Calculations on monoclinic AlNbO4 (C2/m) (element: O) with GIPAW in r²SCAN-L, on the structure from r²SCAN yield a site-averaged isotropic shift δ_iso of ¹⁷O of 313 ppm and a largest ¹⁷O shielding span Ω of 630 ppm.